Computed values

compound	case	theory	result
K + Cu system (two neutral atoms in free space)	lowest electronic state found, unrestricted calculation	scalar-relativistic r²SCAN	⟨S²⟩ value at R = 1.1 Å 0.00; ⟨S²⟩ value at R = 1.2 Å 0.00; ⟨S²⟩ value at R = 1.3 Å 0.00; ⟨S²⟩ value at R = 1.4 Å 0.00; ⟨S²⟩ value at R = 1.5 Å 0.00; ⟨S²⟩ value at R = 1.6 Å 0.00
an isolated pair of neutral Mo and Lu atoms	lowest electronic state found, spin-unrestricted	scalar-relativistic r²SCAN	⟨S²⟩ value at R = 0.35 Å 8.76; ⟨S²⟩ value at R = 0.4 Å 0.76; ⟨S²⟩ value at R = 0.45 Å 0.75; ⟨S²⟩ value at R = 0.5 Å 0.76; ⟨S²⟩ value at R = 0.6 Å 0.76; ⟨S²⟩ value at R = 0.7 Å 0.75